Calculated properties

DFT-r2SCAN predicts that monoclinic C₂LaO₆Tl (C2/c) has a me* of 3.90 m_e.